According to HSE06, HfGe (hafnium germanide) (No. 62) has a V/N of 18 Å³ per atom.
At the HSE06 level, HfAuCoZn intermetallic (No. 216) (remark: not the ground state) shows a heat of formation of -0.5 eV per atom.